Computed values

Compound; Symmetry; Theory; Result
trigonal PdFrIO6; P312; DFT-r2SCAN; "field gradient Vzz (Fr) -41.8 ×10²¹ V/m²; field gradient's asymmetry (Fr) 0.00; field gradient Vzz (I) 5.61 ×10²¹ V/m²; field gradient's asymmetry (I) 0.00; quadrupole coupling size (I) 93.3 MHz; highest NQR line (I) 28.0 MHz"
orthorhombic In5Te (indium telluride); Cmmm; DFT-r2SCAN; "colour CIELAB (L*) 88; colour CIELAB (a*) 1; colour CIELAB (b*) 0.00; colour CIELAB (C*) 1"
Sr3Cu8Zn3; Immm; DFT-r2SCAN; "reflectance (450 nm) 55 %; reflectance (550 nm) 66 %; reflectance (633 nm) 72 %; reflectance (650 nm) 73 %"
orthorhombic SrAmO4 (strontium americium oxide); Pbcm; r²SCAN shifted to the HSE06 gap; "calculated onset above band gap 0.20 eV; onset of direct absorption at 10 per μm 2.05 eV; direct absorption at 589 nm 13 per μm; efficiency of an ideal solar cell 0.5 μm thick by direct absorption 22.7 %"
Rb2PbSnBi2; P3m1; r²SCAN+rVV10; volume 41 Å³ per atom
triclinic MnCa2SbO6; P-1; r²SCAN+U shifted to the HSE06 gap; "refractive index at 589 nm (at 45° from a) 1.99; refractive index at 589 nm (at 46° from a) 2.11; refractive index at 589 nm (at 34° from c) 2.11"
monoclinic Cu6Au2Al intermetallic; C2/m; DFT-r2SCAN; "interband ε2 (0.5 eV) 79; interband ε2 (0.75 eV) 39; interband ε2 (1 eV) 28; interband ε2 (1.25 eV) 23; interband ε2 (1.5 eV) 16; interband ε2 (2 eV) 8.8"
monoclinic CaLaF5 (calcium lanthanum fluoride); C2/c; r²SCAN shifted to the HSE06 gap; "refractive index at 589 nm (at 39° from a) 1.53; refractive index at 589 nm (along b) 1.56; refractive index at 589 nm (at 42° from c) 1.57"